Computed values

r²SCAN+D3(BJ) predicts that Sn_Sb (site 2 of 5) in triclinic BiSb₅S₂Te₇ [P1, #1] (1 in 10) has a substitution energy of -0.19 eV.